First-principles data

[HSE06 + transition-state theory with a kT/h prefactor] an N vacancy near the interface of Al2O3 on Al0.25Ga0.75N(0001), 4.0 Å into the Al0.25Ga0.75N from interface 1, the Ga face, (0001), of Al0.25Ga0.75N against Al2O3, total charge +1, reaction: the N vacancy + H2 → 2 H on its cations (remark: one path at one site in one model; the H2 is bound to the site; not checked against measurements): log10 of the ZPE-corrected reverse rate constant in s⁻¹ at 125 °C = -10.6, log10 of the ZPE-corrected reverse rate constant in s⁻¹ at 400 °C = -0.7
[HSE06 + transition-state theory with a kT/h prefactor] O vacancy in the vicinity of the a-SiO2/a-La2O3 interface, 1.2 Å into the amorphous SiO2 from interface 1, total charge 0, reaction: Si-Si + H2O → Si-OH + H-Si (remark: one path at one site in one model; a route with other bond changes is lower; not checked against measurements): log10 of the ZPE-corrected reverse rate constant in s⁻¹ at 125 °C = -25.8, log10 of the ZPE-corrected reverse rate constant in s⁻¹ at 400 °C = -9.7
[r²SCAN+rVV10 + transition-state theory with a kT/h prefactor] Ge dangling bond bonded to two Si atoms and one Ge atom near the interface between SiO2 and fully relaxed Si0.5Ge0.5(001), 0.5 Å into the Si0.5Ge0.5 from interface 2, total charge 0, reaction: Ge-H + HF → Ge-F + H2 (remark: one path at one site in one model; the products have a lower arrangement; not checked against measurements): log10 of the ZPE-corrected reverse rate constant in s⁻¹ at 125 °C = 0.4, log10 of the ZPE-corrected reverse rate constant in s⁻¹ at 400 °C = 5.7
[r²SCAN+rVV10 + transition-state theory with a kT/h prefactor] SiO2 on strained Si0.75Ge0.25(110), lattice-matched in-plane to Si, Si dangling bond (backed by three Si, a centre of the Pb family) near the interface, 0.7 Å into the Si0.75Ge0.25 from interface 2, total charge 0, reaction: Si-H + HF → Si-F + H2 (remark: one path at one site in one model; an end point may not be fully relaxed; the products have a lower arrangement; not checked against measurements): log10 of the ZPE-corrected reverse rate constant in s⁻¹ at 125 °C = -1.6, log10 of the ZPE-corrected reverse rate constant in s⁻¹ at 400 °C = 4.5
[HSE06 + transition-state theory with a kT/h prefactor] Si dangling bond back-bonded to two Si and one O near the HfSiO4/Si(001) interface, 0.7 Å into the Si from interface 1, the upper (001) face of Si against HfSiO4, total charge +1, reaction: Si-H + H in a bond of the channel → bare Si + H2 (remark: one path at one site in one model; this method missed its lab check): log10 of the ZPE-corrected reverse rate constant in s⁻¹ at 125 °C = 4.4, log10 of the ZPE-corrected reverse rate constant in s⁻¹ at 400 °C = 8.1
[HISS + transition-state theory with a kT/h prefactor] As dangling bond on an As–As pair whose other back-bonds go to two Ga, near the Al2O3/As-terminated GaAs(001) interface, 1.2 Å into the GaAs from interface 1, the upper As-terminated (001) face of GaAs against Al2O3, total charge 0, reaction: among the atoms of As• + HCl, a step that breaks Cl-H and forms As-H (remark: one path at one site in one model; a more direct path may be much lower; not checked against measurements): log10 of the ZPE-corrected reverse rate constant in s⁻¹ at 125 °C = -12.6, log10 of the ZPE-corrected reverse rate constant in s⁻¹ at 400 °C = -1.9
[HISS + transition-state theory with a kT/h prefactor] a Ga dangling bond (backed by two As and one O) near the interface of Al2O3 on cation-terminated In0.5Ga0.5As(001), 0.5 Å into the In0.5Ga0.5As from interface 2, the lower cation-terminated (001) face of In0.5Ga0.5As against Al2O3, total charge 0, reaction: among the atoms of Ga-H + H′2, a step that breaks In-H and H-H and forms Ga-H, In-O and H-H (remark: one path at one site in one model; a more direct path may be much lower; not checked against measurements): log10 of the ZPE-corrected reverse rate constant in s⁻¹ at 125 °C = 2.4, log10 of the ZPE-corrected reverse rate constant in s⁻¹ at 400 °C = 6.9